Computed values

Task: estimate the r²SCAN result for a (1 1 1)-oriented surface of Hg$_{4}$Na$_{3}$Rb (Pmma).
Answer: surface energy 0.31 J/m²